{"compound": "a-SiN:H ([H] = 20 at.%, cell composition Si44N62H26)", "system": "reaction Si-H + NH3 → Si-NH2 + H2 of one molecule with one Si-H bond, at one 1.48 Å bond selected for a low transition-state energy, attacked Si coordinated by H (1.48 Å) and three N (1.72, 1.73 and 1.75 Å), leaving H by 1 Si", "method": "transition-state theory on r²SCAN+rVV10", "remark": "not checked against measurements; the glass is a bond-switching model; the highest of 2 saddles; rough, as the saddle's unstable mode wasn't resolved; no tunnelling or back reaction", "log10 of the prefactor in s⁻¹ (including the zero-point term, 900 °C)": 12.6}
{"compound": "amorphous GeS2", "system": "reaction S-S + HF → S-F + H-S of one molecule with one S-S bond, at one 2.05 Å bond picked as typical, with the attacked S bonded to 1 S and 1 Ge, and the leaving S to 2 S at an angle of 107° to the bond", "method": "transition-state theory on r²SCAN+rVV10", "remark": "not checked against measurements; a learned potential made the glass; other bonds change too; the highest of 2 saddles; a higher saddle may lie on the way; no tunnelling or back reaction", "log10 of the prefactor in s⁻¹ (including the zero-point term, 900 °C)": 12.8}
{"compound": "Ta2O5 (amorphous)", "system": "reaction Ta-O + H2 → Ta-H + H-O of one molecule with one Ta-O bond, one bond chosen as representative, 2.05 Å long, coordination 6 O at the attacked Ta and 3 Ta at the leaving O, angles to the bond at that O 108° and 124°", "method": "transition-state theory on r²SCAN+rVV10", "remark": "not checked against measurements; a learned potential made the glass; reducing the cations instead may be far more favourable; rough, as the saddle's unstable mode wasn't resolved; the attacked bond doesn't fully break; a higher saddle may lie on the way; no tunnelling or back reaction", "log10 of the prefactor in s⁻¹ (including the zero-point term, 25 °C)": 12.8, "log10 of the prefactor in s⁻¹ (including the zero-point term, 400 °C)": 12.4, "log10 of the prefactor in s⁻¹ (including the zero-point term, 900 °C)": 12.2}
{"compound": "Si28B6P4O75 glass (a borophosphosilicate with Si, B and P in the atomic proportions 14:3:2)", "system": "reaction B-O + H2 → B-H + H-O of one molecule with one B-O bond, single site picked for low TS energy, d(B–O) = 1.35 Å, attacked B coordination 3 O, leaving O coordination 1 B + 1 Si, ∠B–O–Si = 134°", "method": "transition-state theory on r²SCAN+rVV10", "remark": "not checked against measurements; the glass is a bond-switching model; the highest of 2 saddles; the attacked bond doesn't fully break; no tunnelling or back reaction", "log10 of the prefactor in s⁻¹ (including the zero-point term, 25 °C)": 12.8, "log10 of the rate constant in s⁻¹ (once the molecule is beside the bond, 400 °C)": 7.0, "log10 of the rate per bond in s⁻¹ (in equilibrium with the gas at 1 bar, 400 °C)": -0.6, "log10 of the prefactor in s⁻¹ (including the zero-point term, 400 °C)": 12.4, "log10 of the rate constant in s⁻¹ (once the molecule is beside the bond, 900 °C)": 9.1, "log10 of the rate per bond in s⁻¹ (in equilibrium with the gas at 1 bar, 900 °C)": 2.3}